crystal, case, functional, remark, result
"amorphous multicomponent oxide with In, Ga and Zn cations in a mole ratio of 1:4:1", "Ga atom (neighbours O at 1.95, 1.97, 2.02, 2.04 and 2.10 Å; H at 1.66 Å; nearest metal Zn at 2.74 Å; 1.66 Å from the defect) at interstitial H (charge -1; as H on metal; nearest metals Ga at 1.7 Å, Zn at 1.8 Å, Ga at 2.8 Å, Ga at 3.0 Å and Ga at 3.1 Å)", HSE06 on r2SCAN geometries, such values missed their lab check; a learned potential made the glass; usually not the lowest form at this charge, nuclear quadrupole coupling constant C_Q of ⁷¹Ga -16.6 MHz; asymmetry ηQ of the quadrupole coupling tensor 0.54
amorphous Ga2O3, "Ga atom (bonded to 4 O at 1.82 to 1.89 Å) (the 2nd highest in coupling of 4 such), defect-free, quenched sample 8", DFT (r2SCAN), "such values missed their lab check; a learned potential made the glass; the sign means little, as η is near 1", nuclear quadrupole coupling constant C_Q of ⁷¹Ga 18.1 MHz; asymmetry ηQ of the quadrupole coupling tensor 0.99
a-GaZnO (Ga:Zn = 2:1), "Ga atom (bonded to 4 O; 2.84 Å from the defect) at an O vacancy (charge +2; the missing O was bonded to 3 Ga; nearest metals Ga at 2.1 Å, Ga at 2.1 Å, Ga at 2.6 Å, Ga at 2.8 Å and Zn at 2.9 Å)", DFT (r2SCAN), such values missed their lab check; a learned potential made the glass, nuclear quadrupole coupling constant C_Q of ⁷¹Ga -18.5 MHz; asymmetry ηQ of the quadrupole coupling tensor 0.84
"amorphous multicomponent oxide with In, Ga and Zn cations in a mole ratio of 2:3:1", "Ga atom (bonded to 5 O; 3.64 Å from the defect) at an O vacancy (charge 0; the missing O was bonded to 1 In, 2 Ga and 1 Zn; nearest metals In at 1.6 Å, Ga at 1.7 Å, Ga at 2.3 Å, Zn at 2.8 Å and Ga at 3.4 Å)", LAK on r2SCAN geometries, such values missed their lab check; a learned potential made the glass, nuclear quadrupole coupling constant C_Q of ⁷¹Ga 9.5 MHz
amorphous Ga-Zn oxide (Ga:Zn = 5:1), "Ga atom (bonded to 5 O at 1.87 to 2.12 Å), defect-free, quenched sample 5", DFT (r2SCAN), such values missed their lab check; a learned potential made the glass, nuclear quadrupole coupling constant C_Q of ⁷¹Ga -14.2 MHz; asymmetry ηQ of the quadrupole coupling tensor 0.84
a-InGaO (In:Ga = 1:5), "Ga atom (bonded to 5 O; 3.58 Å from the defect) at an O vacancy holding one H (charge +1; as H on metal; the missing O was bonded to 4 Ga; nearest metals Ga at 1.9 Å, Ga at 2.2 Å, Ga at 2.3 Å, Ga at 2.5 Å and Ga at 3.3 Å)", HSE06 on r2SCAN geometries, such values missed their lab check; a learned potential made the glass, nuclear quadrupole coupling constant C_Q of ⁷¹Ga -25.6 MHz
a-InGaO (In:Ga = 2:1), "Ga atom (bonded to 4 O at 1.80 to 1.97 Å), quenched, defect-free, sample ID 5", HSE06 on r2SCAN geometries, such values missed their lab check; a learned potential made the glass, nuclear quadrupole coupling constant C_Q of ⁷¹Ga 31.9 MHz
amorphous In-Ga oxide (In:Ga = 1:2), "Ga atom (bonded to 4 O; 3.14 Å from the defect) at an O vacancy with one H 4.3 Å away (charge +1; as H on metal; the missing O was bonded to 1 In and 2 Ga; the metals nearest to the vacant site are Ga at 1.9 Å, In at 2.0 Å, Ga at 2.3 Å, In at 2.9 Å and Ga at 3.5 Å)", LAK on r2SCAN geometries, "such values missed their lab check; a learned potential made the glass; the sign means little, as η is near 1", nuclear quadrupole coupling constant C_Q of ⁷¹Ga -13.1 MHz
a-GaZnO (Ga:Zn = 1:1), "Ga atom (bonded to 4 O; to 5 O without the defect; 1.92 Å from the defect) at an O vacancy (charge +2; the missing O was bonded to 2 Ga and 2 Zn; nearest metals Ga at 1.9 Å, Zn at 2.2 Å, Zn at 2.3 Å, Ga at 3.3 Å and Zn at 3.6 Å)", HSE06 on r2SCAN geometries, such values missed their lab check; a learned potential made the glass; includes a lasting rearrangement of the glass, nuclear quadrupole coupling constant C_Q of ⁷¹Ga -20.6 MHz
a-InGaO (In:Ga = 1:1), "Ga atom (bonded to 4 O; 2.67 Å from the defect) at interstitial H (charge +1; as a hydroxyl; nearest metals Ga at 2.4 Å, Ga at 2.7 Å, In at 2.8 Å, In at 2.8 Å and In at 2.8 Å)", LAK on r2SCAN geometries, such values missed their lab check; a learned potential made the glass, nuclear quadrupole coupling constant C_Q of ⁷¹Ga 22.2 MHz
"amorphous multicomponent oxide with In, Ga and Zn cations in a mole ratio of 1:2:1", "Ga atom (neighbours O at 1.85, 1.86 and 1.87 Å; H at 1.56 Å; nearest metal In at 3.12 Å; 1.56 Å from the defect) at interstitial H (charge -1; as H on metal; nearest metals Ga at 1.6 Å, Zn at 2.6 Å, Ga at 2.8 Å, Zn at 2.9 Å and In at 3.0 Å)", LAK on r2SCAN geometries, such values missed their lab check; a learned potential made the glass; usually not the lowest form at this charge; includes a lasting rearrangement of the glass, nuclear quadrupole coupling constant C_Q of ⁷¹Ga -15.1 MHz; asymmetry ηQ of the quadrupole coupling tensor 0.73
"amorphous multicomponent oxide with In, Ga and Zn cations in a mole ratio of 1:3:2", "Ga atom (bonded to 6 O; to 5 O without the defect; 2.40 Å from the defect) at interstitial H (charge -1; as a hydroxyl; nearest metals Ga at 2.4 Å, Zn at 2.5 Å, In at 2.6 Å, Zn at 2.8 Å and Zn at 2.8 Å)", DFT (r2SCAN), "such values missed their lab check; a learned potential made the glass; metals trap two of the electrons, and in HSE06 such forms are almost never as stable as charge +1", nuclear quadrupole coupling constant C_Q of ⁷¹Ga -12.7 MHz; asymmetry ηQ of the quadrupole coupling tensor 0.11
underdense amorphous InGaZnO₄ of density 5.53 g/cm³, "Ga atom (bonded to 4 O; 2.77 Å from the defect) at interstitial H (charge -1; as H on metal; nearest metals Ga at 1.5 Å, Ga at 2.7 Å, Ga at 2.8 Å, Ga at 3.2 Å and Zn at 3.3 Å)", LAK on r2SCAN geometries, such values missed their lab check; a learned potential made the glass; usually not the lowest form at this charge; includes a lasting rearrangement of the glass, nuclear quadrupole coupling constant C_Q of ⁷¹Ga 17.3 MHz
"amorphous multicomponent oxide with In, Ga and Zn cations in a mole ratio of 3:2:1", "Ga atom (bonded to 5 O at 1.85 to 2.07 Å), quenched, defect-free, sample ID 5", HSE06 on r2SCAN geometries, such values missed their lab check; a learned potential made the glass, nuclear quadrupole coupling constant C_Q of ⁷¹Ga 20.8 MHz